Calculated properties

Compound & Case & Functional & Remark & Result \\
\hline
Ge(111):H & reaction GeH3SiH3(g) + H* → GeH3* + SiH4(g) (exchange with a surface group; the molecule's Ge atom gives one of its own H atoms to the leaving group, and takes the surface's) at a surface Ge atom, 1.25 nm² slab cell & transition-state theory on ωB97M-V//r²SCAN+rVV10 & not checked against measurements & log10(rate/s⁻¹) per free site from the gas at 1 Torr, 300 °C -8.9; log10(rate/s⁻¹) per free site from the gas at 1 Torr, 400 °C -7.1; log10(rate/s⁻¹) per free site from the gas at 1 Torr, 500 °C -5.7; common logarithm of the rate constant in s⁻¹ for the adsorbed reactant to cross the barrier at 300 °C -0.6; common logarithm of the rate constant in s⁻¹ for the adsorbed reactant to cross the barrier at 400 °C 1.4; common logarithm of the rate constant in s⁻¹ for the adsorbed reactant to cross the barrier at 500 °C 3.0 \\
Si(100)(2×1) with two H atoms per dimer (one on each Si) & etch step (*Si)2(*SiH)Si• + NF3(g) → (*Si)2(*SiH)SiF + NF2(g) (the dangling bond taking F from NF3), periodic slab with a lateral area of 1.18 nm² & transition-state theory on HSE06-D3(BJ)//r²SCAN+rVV10 & this method missed its lab check on barriers; semilocal DFT tends to lower or remove radicals' barriers & log10(r/s⁻¹) for barrier crossing per vacant site from the gas at 1 Torr and 25 °C 0.0; log10(r/s⁻¹) for barrier crossing per vacant site from the gas at 1 Torr and 250 °C 1.4; log10(r/s⁻¹) for barrier crossing per vacant site from the gas at 1 Torr and 600 °C 2.3; log10 of the rate constant in s⁻¹ for passage from the adsorbed state through the TS at 25 °C 8.8 \\
clean GaAs(111)B(2×2) slab & reaction CBr4(g) → CBr3* + Br* (dissociative adsorption) at two atoms of one trimer (bare As and bare As), 1.66 nm² slab cell & transition-state theory on r²SCAN+rVV10 & this method missed its lab check on barriers; a structure isn't fully relaxed; the path was followed in a higher electronic state & log10(rate/s⁻¹) per free site from the gas at 1 Torr, 400 °C -4.5; log10(rate/s⁻¹) per free site from the gas at 1 Torr, 550 °C -3.2; log10(rate/s⁻¹) per free site from the gas at 1 Torr, 700 °C -2.3; common logarithm of the rate constant in s⁻¹ for the adsorbed reactant to cross the barrier at 400 °C 3.3; common logarithm of the rate constant in s⁻¹ for the adsorbed reactant to cross the barrier at 550 °C 5.1; common logarithm of the rate constant in s⁻¹ for the adsorbed reactant to cross the barrier at 700 °C 6.4 \\
α-cristobalite SiO2(101) with 4.9 single silanols per nm² & reaction O-Ni(C5H5)* + NH3 → O-Ni(NH2)* + CpH (co-reactant's ligand exchange; following O-H* + NiCp2 → O-Ni(C5H5)* + CpH; the grafted Ni is bonded to one O of the surface), 1.63 nm² cell & transition-state theory on r²SCAN+rVV10 & this method missed its lab check on barriers; the products lie above the transition state & log10(rate/s⁻¹) per free site from the gas at 1 Torr, 200 °C -8.6; log10(rate/s⁻¹) per free site from the gas at 1 Torr, 300 °C -6.7; log10(rate/s⁻¹) per free site from the gas at 1 Torr, 400 °C -5.4; common logarithm of the rate constant in s⁻¹ for the adsorbed reactant to cross the barrier at 100 °C -13.4; common logarithm of the rate constant in s⁻¹ for the adsorbed reactant to cross the barrier at 200 °C -7.9; common logarithm of the rate constant in s⁻¹ for the adsorbed reactant to cross the barrier at 300 °C -4.3 \\
(10-14) surface of MgCl2 & ligand transfer Cl* + CH3COOH → CH3COO* + HCl, which hands CH3COO to a top Mg atom (originally bonded to 5 Cl), lateral cell area of 1.56 nm² & transition-state theory on ωB97M-V//r²SCAN+rVV10 & r2SCAN+rVV10 missed its lab check on barriers; the products lie above the transition state & log10(rate/s⁻¹) per free site, from the gas at 1 Torr and 250 °C 4.6; log10(rate/s⁻¹) per free site, from the gas at 1 Torr and 350 °C 4.1; lg(k/s⁻¹) at 150 °C, reactant already adsorbed 4.8; lg(k/s⁻¹) at 250 °C, reactant already adsorbed 6.3; lg(k/s⁻¹) at 350 °C, reactant already adsorbed 7.4 \\
fluorinated wurtzite ZnO(10-10), with 11.9 F per nm² & ligand transfer F* + CH3OH → OCH3* + HF, which hands OCH3 to a top Zn atom (originally bonded to 4 F and 1 O), 1.34 nm² cell & transition-state theory on RPBE//r²SCAN+rVV10 & r2SCAN+rVV10 missed its lab check on barriers; a higher saddle may lie on the way; the surface is metastable, as it has a lower form & log10(rate/s⁻¹) per free site, from the gas at 1 Torr and 150 °C -1.8; log10(rate/s⁻¹) per free site, from the gas at 1 Torr and 250 °C -1.0; log10(rate/s⁻¹) per free site, from the gas at 1 Torr and 350 °C -0.5 \\
hydroxylated monoclinic HfO2(-111), with 2.3 terminal OH and 2.3 bridging OH per nm² & reaction O-AlMe2* + H2O → O-AlMe(OH)* + CH4 (co-reactant's ligand exchange; following O-H* + AlMe3 → O-AlMe2* + CH4; the grafted Al is bonded to one O and one OH of the surface), periodic cell with a 1.31 nm² cross section & transition-state theory on rev-vdW-DF2//r²SCAN+rVV10 & r2SCAN+rVV10 missed its lab check on barriers; a higher saddle may lie on the way; the barrier may be largely the molecule's release from another site & log10(r/s⁻¹) per free site from the gas at 1 Torr and 400 °C 4.7; lg(k/s⁻¹) for passage over the barrier from the adsorbed state at 100 °C 1.7; lg(k/s⁻¹) for passage over the barrier from the adsorbed state at 200 °C 4.1; lg(k/s⁻¹) for passage over the barrier from the adsorbed state at 300 °C 5.7; lg(k/s⁻¹) for passage over the barrier from the adsorbed state at 400 °C 6.8 \\
β-Si3N4(0001) with 6.0 NH2 and 6.0 NH per nm² & etch step (*N)2(*NH)SiF + HCl(g) → (*N)(*NH)SiClF + *NH (HCl breaking the Si-N back bond (to *N)), 1.50 nm² cell & transition-state theory on HSE06-D3(BJ)//r²SCAN+rVV10 & r2SCAN+rVV10 missed its lab check on barriers; a higher saddle may lie on the way; the saddle covers only a later part of the step & log10(rate/s⁻¹) per free site, from the gas at 1 Torr and 250 °C -14.0; log10(rate/s⁻¹) per free site, from the gas at 1 Torr and 600 °C -7.4; lg(k/s⁻¹) at 25 °C, reactant already adsorbed -32.6; lg(k/s⁻¹) at 250 °C, reactant already adsorbed -13.0; lg(k/s⁻¹) at 600 °C, reactant already adsorbed -2.5 \\
4H-SiC(0001), otherwise H-terminated & reaction H(g) + CH3* → CH2* + H2(g) (abstraction by a radical) at a surface Si atom, H on an adjacent Si, 0.98 nm² surface cell & transition-state theory on ωB97M-V//r²SCAN+rVV10 with a CCSD(T) cluster correction & r2SCAN+rVV10 missed its lab check on barriers & log10(rate/s⁻¹) per free site from the gas at 1 Torr, 1100 °C 3.4; log10(rate/s⁻¹) per free site from the gas at 1 Torr, 1350 °C 3.7; log10(rate/s⁻¹) per free site from the gas at 1 Torr, 1600 °C 3.9 \\
AlAs(110) (clean surface) & reaction SbH3(g) → SbH2* + H* (dissociative adsorption; SbH2 goes to the Al atom and H to the As atom) at two bonded surface atoms (bare Al and bare As), periodic cell with a 1.36 nm² cross section & transition-state theory on RPBE//r²SCAN+rVV10 & r2SCAN+rVV10 missed its lab check on barriers & log10(r/s⁻¹) per free site from the gas at 1 Torr and 400 °C -2.6; log10(r/s⁻¹) per free site from the gas at 1 Torr and 550 °C -1.6; log10(r/s⁻¹) per free site from the gas at 1 Torr and 700 °C -0.9 \\
GaN(10-10) surface terminated by one NH2 per top-layer Ga and one H per top-layer N & reaction NH2* + N2H4 → NHNH2* + NH3 (surface group's replacement), 0.99 nm² slab cell & transition-state theory on ωB97M-V//r²SCAN+rVV10 & not checked against measurements; a lower path may exist & log10(rate/s⁻¹) per free site from the gas at 1 Torr, 100 °C -17.3; log10(rate/s⁻¹) per free site from the gas at 1 Torr, 200 °C -13.5; log10(rate/s⁻¹) per free site from the gas at 1 Torr, 300 °C -10.9; log10(rate/s⁻¹) per free site from the gas at 1 Torr, 400 °C -9.1; common logarithm of the rate constant in s⁻¹ for the adsorbed reactant to cross the barrier at 100 °C -12.3; common logarithm of the rate constant in s⁻¹ for the adsorbed reactant to cross the barrier at 200 °C -7.1 \\
Si0.5Ge0.5(100)(2×1) with two H per dimer (one on each atom) & etch step (*Ge)(*Si)(*SiH)Ge(OH) + H2O(g) → (*Ge)(*SiH)Ge(OH)2 + *SiH (H2O breaking the Ge-Si back bond), reacting Ge (pre-reaction bonds Ge–O 1.81, Ge–Si 2.40/2.48, Ge–Ge 2.45 Å), 2.40 Å bond broken, 1.22 nm² slab cell & transition-state theory on HSE06-D3(BJ)//r²SCAN+rVV10 with a ωB97M-V cluster correction & r2SCAN+rVV10 missed its lab check on barriers; one random arrangement of the alloy & log10(r/s⁻¹) for barrier crossing per vacant site from the gas at 1 Torr and 25 °C -22.5; log10(r/s⁻¹) for barrier crossing per vacant site from the gas at 1 Torr and 250 °C -12.1; log10(r/s⁻¹) for barrier crossing per vacant site from the gas at 1 Torr and 600 °C -6.4; log10 of the rate constant in s⁻¹ for passage from the adsorbed state through the TS at 25 °C -19.9; log10 of the rate constant in s⁻¹ for passage from the adsorbed state through the TS at 250 °C -6.6; log10 of the rate constant in s⁻¹ for passage from the adsorbed state through the TS at 600 °C 0.5 \\
bare β-Ga2O3(010) & etch step CH3F(g) → CH3 (on 1 O) + F (on 2 Ga), with the surface's Ga-O parted (CH3F breaking its C-F bond), 1.37 nm² cell & transition-state theory on HSE06-D3(BJ)//r²SCAN+rVV10 & not checked against measurements; the surface is metastable, as it has a lower form & log10(r/s⁻¹) for barrier crossing per vacant site from the gas at 1 Torr and 250 °C -7.3; log10(r/s⁻¹) for barrier crossing per vacant site from the gas at 1 Torr and 600 °C -3.4; log10 of the rate constant in s⁻¹ for passage from the adsorbed state through the TS at 25 °C -15.0; log10 of the rate constant in s⁻¹ for passage from the adsorbed state through the TS at 250 °C -3.5; log10 of the rate constant in s⁻¹ for passage from the adsorbed state through the TS at 600 °C 2.7 \\
Ni (111) surface, no adsorbates & etch step CF4(g) → CF3 (on 1 Ni) + F (on 3 Ni) (CF4 breaking its C-F bond), lateral cell area of 0.83 nm² & transition-state theory on RPBE//r²SCAN+rVV10 & not checked against measurements & log10(rate/s⁻¹) per free site, from the gas at 1 Torr and 25 °C -30.4; log10(rate/s⁻¹) per free site, from the gas at 1 Torr and 250 °C -15.6; log10(rate/s⁻¹) per free site, from the gas at 1 Torr and 600 °C -7.5 \\
otherwise clean InAs(110) & reaction AsH3(g) + CH3* → AsH2* + CH4(g) (exchange with a surface group; the molecule's H atom bonds to the surface group's C atom, and the rest of the molecule stays on the surface) at a surface In atom, a neighbouring As bears H, 1.57 nm² cell & transition-state theory on r²SCAN+rVV10 & not checked against measurements & log10(rate/s⁻¹) per free site from the gas at 1 Torr, 400 °C -0.3; log10(rate/s⁻¹) per free site from the gas at 1 Torr, 550 °C 0.2; log10(rate/s⁻¹) per free site from the gas at 1 Torr, 700 °C 0.5; common logarithm of the rate constant in s⁻¹ for the adsorbed reactant to cross the barrier at 400 °C 5.3; common logarithm of the rate constant in s⁻¹ for the adsorbed reactant to cross the barrier at 550 °C 6.4; common logarithm of the rate constant in s⁻¹ for the adsorbed reactant to cross the barrier at 700 °C 7.1 \\
clean Ge0.875Sn0.125(001)-(2×1), coherently strained to the Ge lattice constant (−1.9%) & reaction SiH3CH3(g) → SiH2CH3* + H* (dissociative adsorption) at the two atoms of one dimer (bare Ge and bare Ge), 2.56 nm² slab cell & transition-state theory on RPBE//r²SCAN+rVV10 & r2SCAN+rVV10 missed its lab check on barriers; a lower path may exist; one random arrangement of the alloy & log10(rate/s⁻¹) per free site from the gas at 1 Torr, 300 °C -6.2; log10(rate/s⁻¹) per free site from the gas at 1 Torr, 400 °C -5.0; log10(rate/s⁻¹) per free site from the gas at 1 Torr, 500 °C -4.0 \\